Calculated properties

Crystal & Symmetry & Functional & Calculated band gap [eV] \\
\hline
tetragonal Nb-V-Zn compound Nb2VZn & P4/mmm & HISS+SOC & 0.00 \\